Calculated properties

breakdown of W(C2H5)F3 already adsorbed on tungsten (110) into WF3* and C2H5* by optB88-vdW//rev-vdW-DF2 (remark: the same calculation in rev-vdW-DF2 missed its lab check) => activation energy from the adsorbed reactant 0.55 eV